First-principles data

* (001)-oriented tetragonal CoIr surface in I4$_1$/amd, tetragonal, 7.4 Å slab: DFT (PBEsol) density of states within about 0.2 eV of the Fermi level 1.634 states/eV per atom, spin polarisation near the Fermi level -9.46 %, largest spin moment on one atom 1.447 μB
* trigonal AuIn$_2$La$_3$Mg$_3$ in P31m, trigonal, neutral In vacancy defect, 27-atom supercell, referenced to the pure elements: DFT (r2SCAN) defect formation energy 2.03 eV
* (001)-oriented orthorhombic O$_3$Pb$_2$ surface in Pnma, orthorhombic, 5.9 Å slab: hybrid DFT (HSE06) electron affinity 3.46 eV
* α-NbPd$_3$, Mg at the Pd position (site 2 of 2), substituted fraction x = 1/27: HISS density of states within about 0.4 eV of the Fermi level 0.376 states/eV per atom